gaseous P(SiH3) (name: (silyl)phosphorus) was studied in PBE0-D3(BJ)//ωB97X-D3(BJ) (remark: not checked against measurements), where its vertical ionization energy equals 9.66 eV, its adiabatic ionization energy (the cation is rearranged) equals 8.03 eV, its vertical electron affinity equals 1.42 eV, its adiabatic electron affinity equals 1.61 eV and its anion vertical detachment energy equals 1.72 eV.
Within scalar-relativistic LDA, a single gas-phase pair of neutral Tc and Pb atoms (lowest electronic state found, relative to the separate atoms) (remark: not checked against measurements) is found to have an interaction energy (0.4 Å apart) of 7957.3 eV, an interaction energy (0.45 Å apart) of 5555.1 eV, an interaction energy (0.5 Å apart) of 3987.9 eV, an interaction energy (0.6 Å apart) of 2205.4 eV, an interaction energy (0.7 Å apart) of 1279.4 eV and an interaction energy (0.8 Å apart) of 755.7 eV.
the dissociation of an isolated SiCl2BrI molecule into SiCl2Br and I⁻ upon capture of a free electron was studied in CCSD(T)//ωB97X-D3(BJ) (remark: not checked against measurements), where its thermochemical threshold energy at 0 K equals 0.07 eV.
B1-phase GaN with Mg occupying 8.33% and Hf occupying 8.33% of cation sites (stress-free, one quasi-random Ga40Mg4Hf4N48 cell) was studied in DFT-PBEsol (remark: the same calculation in r2SCAN+rVV10 missed its lab check), where its energy relative to the wurtzite phase equals 594.0 meV per formula unit.
Within r2SCAN+rVV10, the 4H polytype of NdGaO3 (stress-free, space group P31c) (remark: not checked against measurements; the 4H hexagonal cell's phonons weren't tested) is found to have a mean bond length of Nd of 2.460 Å, an effective coordination number of Nd of 6.3, a mean bond length of Ga of 1.970 Å and an effective coordination number of Ga of 5.9.
Within r2SCAN ΔSCF, the Ni_i-N_Si complex in diamond cubic Si (Fd-3m, cubic) (charge +1, atom: Si with 1 N at 1.93 Å, 3 Si at 2.36 to 2.45 Å and 1 Ni at 2.42 Å, 1.9 Å from the defect) (remark: such values missed their lab check; one k-point can split like atoms by about 0.3 eV; the frozen core may make Si's shifts 10 to 20% too large) is found to have a core-level Si 2p binding-energy shift (relative to the perfect crystal) of 1.29 eV, an initial-state part of the Si 2p shift (relative to the perfect crystal) of 1.25 eV and a final-state (screening) part of the Si 2p shift (relative to the perfect crystal) of 0.04 eV.
the second transition state in the aqueous cleavage of the Si-Si bond of Si(OH)3-SiH2BH3⁻ (a cluster model of boron-doped silicon) by F⁻ (3 further explicit waters, etchant at 1 mol/L, associative path; at this point: Si-Si breaks and H transfer) was studied in ωB97M-V/SMD//B3LYP-D4 (remark: continuum solvation is poor at so high a charge), where its Si-Si Wiberg bond order (bond to the leaving group) equals 0.20, its intrinsic atomic orbital charge on the central Si equals 1.90 e and its intrinsic atomic orbital charge on the leaving Si equals -0.28 e.
Within scalar-relativistic r2SCAN, an isolated pair of neutral S and Sr atoms (lowest electronic state found, spin-unrestricted) is found to have a net number of unpaired spins (1.1 Å apart) of 2, a net number of unpaired spins (1.2 Å apart) of 2, a net number of unpaired spins (1.3 Å apart) of 0.00, a net number of unpaired spins (1.4 Å apart) of 2, a net number of unpaired spins (1.5 Å apart) of 2 and a net number of unpaired spins (1.6 Å apart) of 0.00.
orthorhombic Y3Cu4Sn4 (Immm, orthorhombic) (r2SCAN structure, axes a < b < c) was studied in r2SCAN with spin–orbit coupling, where its ballistic conductance per area (across the (001) plane) equals 0.171 ×10¹⁵ S/m², its ballistic conductance per area (across the (100) plane) equals 0.263 ×10¹⁵ S/m², its ballistic conductance per area (across the (010) plane) equals 0.197 ×10¹⁵ S/m², its ballistic conductance per area (across the (110) plane) equals 0.262 ×10¹⁵ S/m², its ballistic conductance per area (across the (101) plane) equals 0.260 ×10¹⁵ S/m² and its ballistic conductance per area (across the (011) plane) equals 0.200 ×10¹⁵ S/m².
Within LC-ωPBE-D3(BJ)/SMD//B3LYP-D4, Si–Si bond rupture in aqueous medium with OH⁻ as the etching species (silicon represented by the cluster Si(OH)3–SiH3) (2 further explicit waters, etchant at 1 mol/L, associative path) (remark: this method missed its lab check) is found to have a Gibbs energy barrier at 25 °C (largest rise from the reactants or any minimum reached first) of 48.1 kJ/mol and a log10 of the Eyring rate per bond in s⁻¹ (25 °C, 1 mol/L of etchant) of 4.4.
Within RPBE, a Si DB (Si_3 back-bonded) near SiO2/Si0.75Ge0.25(001), with Si0.75Ge0.25 strained to Si (0.8 Å into the Si0.75Ge0.25 from interface 2, total charge 0, reaction: Si-H + H2O → Si-OH + H2) (remark: one path at one site in one model; not checked against measurements) is found to have a forward barrier of 1.12 eV, a reverse barrier of 1.35 eV and a reaction energy (final less initial state) of -0.23 eV.
gaseous InMeI (name: iodo(methyl)indium) was studied in CCSD(T)//ωB97X-D3(BJ) (remark: not checked against measurements; probably a little low, as the bonds to iodine come out too short), where its vertical electron affinity equals 1.74 eV and its anion vertical detachment energy equals 2.52 eV.
Within PBEsol + non-self-consistent spin-orbit coupling on rescaled r2SCAN geometries, a freestanding [110]-oriented nanowire, 0.57 nm in diameter, of cubic RuAl (Pm-3m, cubic) (8 atoms per repeat, as Al4Ru4) (remark: functionals differ widely on its moments; its moments gain little, and may vanish with more k-points; run without spin, though it may be magnetic) is found to have a density of states at the Fermi level of 1.21 states/(eV atom).
Within LAK + Boltzmann transport with a constant mean free path, cubic ScCu4Sn (F-43m, cubic) (r2SCAN structure) (remark: not checked against measurements; the lattice has imaginary phonons at 295 K in one or more functionals) is found to have a transverse orbital magnetoresistance Δρ/ρ (averaged over three axes, with field times mean free path at 100 T nm) of 1.5 %, a transverse orbital magnetoresistance Δρ/ρ (averaged over three axes, with field times mean free path at 1000 T nm) of 31 %, a longitudinal orbital magnetoresistance Δρ/ρ (averaged over three axes, with field times mean free path at 100 T nm) of 0.86 % and a longitudinal orbital magnetoresistance Δρ/ρ (averaged over three axes, with field times mean free path at 1000 T nm) of 14 %.
Within PBEsol on HSE06 geometries, the Ir_Ga defect in monoclinic InGaZnO4 (P2/m, monoclinic) (Ga and Zn ordered in rows, charge +3, spin 1/2, about Cs symmetry, nucleus: Ga with 4 O at 1.85 to 1.94 Å, 3.24 Å from the atom with the most spin) (remark: the isotropic part lacks core polarization) is found to have an isotropic ⁶⁹Ga hyperfine coupling a of -5.33 MHz and an axial ⁶⁹Ga hyperfine coupling b (A∥ = a + 2b) of 0.23 MHz.
wurtzite AlN with Mg on 12.5% of the cation sites and compensating vacancies on 4.17% of the N sites (stress-free, one quasi-random Al42Mg6N46 cell, single domain) was studied in DFT-r2SCAN (remark: the same calculation in r2SCAN+rVV10 missed its lab check), where its piezoelectric constant d33 equals 7.5 pm/V, its piezoelectric constant d31 equals -2.9 pm/V, its piezoelectric constant d15 equals -3.3 pm/V and its piezoelectric constant d33,f of a clamped film (along c) equals 5.56 pm/V.